formula & case & functional & remark & result \\
\hline
amorphous SiO$_{2}$ film surface with an areal OH density of 4.1/nm² & reaction O-H* + Si(NCO)4 → O-Si(NCO)3* + HNCO, 1.45 nm² surface unit cell, gas-phase pressure of 10 Pa & transition-state theory on optB88-vdW//r2SCAN+rVV10 & not checked against measurements; one patch of a glass that a learned potential made; the slab has a lower form & Arrhenius activation energy for desorption of the gaseous product at 250 °C 0.50 eV; lg(k$_{des}$/s⁻¹) for gaseous product desorption, T = 250 °C 12.0 \\
a-Si$_{3}$N$_{4}$ with 4.3 NH$_{2}$/nm² and 4.3 NH/nm² & reaction Ru(tmm)(CO)3 → Ru(tmm)(CO)2* + CO (Ru(tmm)(CO)3 = tricarbonyl(trimethylenemethane)ruthenium) at a full inhibitor layer of butanal (bound by butanal → C4H8O*; 0.9 per nm²), 1.16 nm² surface unit cell, gas-phase pressure of 10 Pa & transition-state theory on r2SCAN+rVV10 & not checked against measurements; its edge-sharing tetrahedra may be unusually reactive; one patch of a glass that a learned potential made; the slab has a lower form; with estimated vibrations & Arrhenius activation energy for desorption of the gaseous product at 250 °C 0.28 eV; log10 of the product desorption prefactor in s⁻¹ (250 °C) 14.2; lg(k$_{des}$/s⁻¹) for gaseous product desorption, T = 250 °C 11.5 \\
amorphous HfO$_{2}$ film surface with an areal OH density of 6.7/nm² & reaction O-H* + Ru(EtCp)2 → O-Ru(EtCp)* + EtCpH (Ru(EtCp)2 = bis(ethylcyclopentadienyl)ruthenium) at a full inhibitor layer of bis(dimethylamino)dimethylsilane (bound by SiMe2(NMe2)2 + H* → SiC4H12N* + C2H7N; 1.7 per nm²), 1.19 nm² surface unit cell, gas-phase pressure of 10 Pa & transition-state theory on HSE06-D3(BJ)//r2SCAN+rVV10 & not checked against measurements; a surface atom is drawn up, over an unknown barrier; one patch of a glass that a learned potential made; the separated products may be too high; with estimated vibrations & Arrhenius activation energy for desorption of the gaseous product at 250 °C 0.61 eV; lg(k$_{des}$/s⁻¹) for gaseous product desorption, T = 250 °C 12.8 \\
amorphous Al$_{2}$O$_{3}$ film surface with an areal OH density of 7.2/nm² & reaction O-H* + Hf(MeCp)2Me(OMe) → O-Hf(MeCp)2(OMe)* + CH4 (Hf(MeCp)2Me(OMe) = methoxo(methyl)bis(methylcyclopentadienyl)hafnium), 2.22 nm² surface unit cell, gas-phase pressure of 10 Pa & transition-state theory on HSE06-D3(BJ)//r2SCAN+rVV10 & not checked against measurements; one patch of a glass that a learned potential made; the slab has a lower form & Arrhenius activation energy for desorption of the gaseous product at 250 °C 0.17 eV; lg(k$_{des}$/s⁻¹) for gaseous product desorption, T = 250 °C 11.9 \\